First-principles data

At the r2SCAN+rVV10 level, a surface Hf atom (bonded to 6 O, and to O of the adsorbate; 1.0 Å below the adsorbate-free surface's top heavy atom) beside the adsorbed product of the step O-Hf(C5H5)(NMe2)2* + H2O → O-Hf(C5H5)(NMe2)(OH)* + HNMe2 (earlier: HfCp(NMe2)3 binds at O-H and loses NMe2 as HNMe2) on surface-hydroxylated m-HfO2(001) (7.6 OH_br/nm²) (θ = 0.95 nm⁻²) (remark: the product may have lower forms) shows a Hf-O bond length (min) of 2.00 angstrom, a longest Hf–O bond of 2.38 angstrom and a Hf–O bond length to the adsorbate of 2.25 angstrom.